| compound | space group | system | theory | remark | result |
|---|---|---|---|---|---|
| monoclinic ZrO2 | P21/c | vanadium (V, which isn't a vacancy) on Zr's site, charge -1, spin 1, about C1 symmetry, nucleus: Zr with 7 O at 2.08 to 2.27 Å, 3.42 Å from the atom with the most spin | PBEsol on HSE06 geometries | not checked against measurements | ⁹¹Zr nuclear quadrupole coupling constant (NQCC) -17.7 MHz |
| HfZrO₄ | No. 7 | vacancy-Mg pair (V_O–Mg_Hf), polar orthorhombic phase, Hf and Zr in alternate (001) planes, charge +1, spin 1/2, on the O site with 2 Hf and 1 Zr at a mean 2.11 Å, about C1 symmetry, nucleus: Zr with 7 O at 2.10 to 2.22 Å, 2.15 Å from the atom with the most spin | PBEsol on HSE06 geometries | this charge is never the stable one | ⁹¹Zr nuclear quadrupole coupling constant (NQCC) 11.4 MHz; local spin population from Voronoi analysis -0.011 electrons |